Calculated properties

At the TASK level, Te [P3121] (at 1 GPa) shows a calculated min. direct gap of 0.562 eV. Measurements on Te (P3121) at ambient pressure find a band gap of 0.34 eV (crystalline Te).
According to MGGAC, Al2S2IBr [Cm] (+1.2% shear strain between [010] and [100]) has a calculated min. direct gap of 2.883 eV.
At the mBEEF level, SrBa3S4 [P4/mmm] shows a calculated min. direct gap of 3.006 eV.
According to r2SCAN+D3(BJ), Cs2PdF6 [P-3m1] (at 5 GPa) has a calculated min. direct gap of 2.823 eV.